Simulation summary

Within r2SCAN+rVV10, InSi2P(101) surface (P21/m) (remark: may be polar) is found to have a surface energy per unit area of 1.3 J/m².